DFT results

ordered CuCl0.5I0.5 in R-3m, rhombohedral by PBE => formation energy -0.10 eV/atom
Al7PAs6 in R3, rhombohedral by PET-MAD-S 1.6 (machine-learned potential) => volume 22.6 Å³/atom